DFT results

* TiSiC2 (P3m1), (11-20) surface, 8.1 Å film: PW91 ionization potential 4.36 eV
* α-manganese telluride, neutral tellurium vacancy defect ($\mathrm{v_{Te}}$), 36-site supercell, μ_Mn at the Mn-rich limit: DFT-PBE defect formation energy 2.03 eV
* AuTlI$_4$ (P2$_1$/c), atomically thin sheet, number of layers: 1: DFT-PBE electron affinity 5.24 eV
* ordered Sn$_{0.5}$Si$_{1.5}$GeC (11$\bar{2}$0) surface (P3m1), 9.1 Å thin film: PET-OMat-S (machine-learned potential) surface energy 0.65 J/m²